Computed values

* gaseous InMe2(OPh), name: dimethyl(phenoxo)indium: binary-encounter-Bethe (BEB) theory on G0W0 levels//ωB97X-D3(BJ) (remark: not checked against measurements) 50 eV total electron ionisation (EI) cross-section 25.7 Å², 70 eV total electron ionisation (EI) cross-section 27.2 Å², 100 eV total electron ionisation (EI) cross-section 26.5 Å², 200 eV total electron ionisation (EI) cross-section 21.2 Å², 500 eV total electron ionisation (EI) cross-section 12.6 Å², 1000 eV total electron ionisation (EI) cross-section 7.70 Å²
* gaseous Hf(NMe2)2(OMe), name: bis(dimethylamido)(methoxo)hafnium: binary-encounter-Bethe (BEB) theory on G0W0 levels//ωB97X-D3(BJ) (remark: not checked against measurements) 50 eV total electron ionisation (EI) cross-section 26.9 Å², 70 eV total electron ionisation (EI) cross-section 28.2 Å², 100 eV total electron ionisation (EI) cross-section 27.3 Å², 200 eV total electron ionisation (EI) cross-section 21.6 Å², 500 eV total electron ionisation (EI) cross-section 12.6 Å², 1000 eV total electron ionisation (EI) cross-section 7.65 Å²
* gaseous TiF(NMe2), name: (dimethylamido)fluorotitanium: binary-encounter-Bethe (BEB) theory on G0W0 levels//ωB97X-D3(BJ) (remark: not checked against measurements) 50 eV total electron ionisation (EI) cross-section 13.0 Å², 70 eV total electron ionisation (EI) cross-section 13.9 Å², 100 eV total electron ionisation (EI) cross-section 13.8 Å², 200 eV total electron ionisation (EI) cross-section 11.3 Å², 500 eV total electron ionisation (EI) cross-section 6.86 Å², 1000 eV total electron ionisation (EI) cross-section 4.21 Å²
* gaseous NbO(NH2)2, name: diamidooxoniobium: binary-encounter-Bethe (BEB) theory on G0W0 levels//ωB97X-D3(BJ) (remark: not checked against measurements) 50 eV total electron ionisation (EI) cross-section 11.8 Å², 70 eV total electron ionisation (EI) cross-section 12.6 Å², 100 eV total electron ionisation (EI) cross-section 12.4 Å², 200 eV total electron ionisation (EI) cross-section 10.0 Å², 500 eV total electron ionisation (EI) cross-section 6.02 Å², 1000 eV total electron ionisation (EI) cross-section 3.68 Å²
* gaseous Mo(CO)4(py), name: tetracarbonyl(pyridine)molybdenum: binary-encounter-Bethe (BEB) theory on G0W0 levels//ωB97X-D3(BJ) (remark: not checked against measurements) 50 eV total electron ionisation (EI) cross-section 30.0 Å², 70 eV total electron ionisation (EI) cross-section 32.2 Å², 100 eV total electron ionisation (EI) cross-section 31.9 Å², 200 eV total electron ionisation (EI) cross-section 26.0 Å², 500 eV total electron ionisation (EI) cross-section 15.7 Å², 1000 eV total electron ionisation (EI) cross-section 9.60 Å²
* gaseous Ni(C2H4), name: (ethylene)nickel: binary-encounter-Bethe (BEB) theory on G0W0 levels//ωB97X-D3(BJ) (remark: not checked against measurements) 50 eV total electron ionisation (EI) cross-section 10.9 Å², 70 eV total electron ionisation (EI) cross-section 11.6 Å², 100 eV total electron ionisation (EI) cross-section 11.7 Å², 200 eV total electron ionisation (EI) cross-section 10.1 Å², 500 eV total electron ionisation (EI) cross-section 6.62 Å², 1000 eV total electron ionisation (EI) cross-section 4.24 Å²
* gaseous Zr(OtBu), name: (tert-butoxo)zirconium: binary-encounter-Bethe (BEB) theory on G0W0 levels//ωB97X-D3(BJ) (remark: not checked against measurements) 50 eV total electron ionisation (EI) cross-section 19.9 Å², 70 eV total electron ionisation (EI) cross-section 20.3 Å², 100 eV total electron ionisation (EI) cross-section 19.3 Å², 200 eV total electron ionisation (EI) cross-section 15.0 Å², 500 eV total electron ionisation (EI) cross-section 8.66 Å², 1000 eV total electron ionisation (EI) cross-section 5.22 Å²